DFT results

The neutral point defect Sn_Se in TiSn₃S₄Se₄ (C2/m) (24-atom cell) was studied in r²SCAN, where its average DOS within approximately ±0.4 eV of the Fermi level equals 0.271 states/eV per atom.